According to HSE06@PBE, the (010) surface of InGa2P3 in Imm2 (17.7 Å film) has a conduction band minimum below the vacuum level of 4.2 eV.